- Sn-doped InAlP2 (P-4m2, 3.12% of Al sites substituted, 3.4×10²⁰ cm⁻³), ordered alloy, periodic dopants in charge state q = 0, undoped lattice parameters from r2SCAN, w/o SOC: DFT-r2SCAN (remark: not checked against measurements; its carriers are neither clearly free nor bound) share of the conduction band edge on Sn 1.6 %, spin splitting of the conduction band edge (minority minus majority) 0.006 eV